Simulation summary

Q: What does GGA-PBE give for ordered ZnS0.8Se0.2 (#119) (remark: doubtful: it includes the strain energy of another functional's geometry)?
A: The formation enthalpy is -0.78 eV/atom.

Q: What does rev-vdW-DF2 give for ordered ReSe0.5Te1.5 (#156)?
A: The formation enthalpy is 0.16 eV/atom.

Task: estimate the PBE+D3(BJ) result for Ti3V2S2Se8 (#156).
Answer: formation enthalpy -1.00 eV/atom

Task: estimate the r²SCAN+rVV10 result for ordered Ti0.5Hf0.5Si0.5Ge0.5 (#47) (remark: doubtful: it includes the strain energy of another functional's geometry).
Answer: formation enthalpy -0.48 eV/atom

Q: What does DFT-LDA give for PbSi6C5Ge2 (R3m) (remark: doubtful: it includes the strain energy of another functional's geometry)?
A: The formation enthalpy is 0.38 eV/atom.

Task: estimate the PBE+U result for Na2LiCrF6 (#225).
Answer: formation enthalpy -3.07 eV/atom

Q: What does GGA-PBEsol give for PtPbCSn (#156) (remark: doubtful: it includes the strain energy of another functional's geometry)?
A: The formation enthalpy is 0.78 eV/atom.

Q: What does WC give for BaSrBi (#44) (remark: doubtful: it includes the strain energy of another functional's geometry)?
A: The formation enthalpy is -0.80 eV/atom.